Q: What does DFT (PBE) give for ordered HfSn0.5Si0.5O4 [Cmm2]?
A: The heat of formation is -2.74 eV per atom.

Task: estimate the revPBE result for PdBi [P21/c] (remark: doubtful: it includes the strain energy of another functional's geometry).
Answer: heat of formation -0.27 eV per atom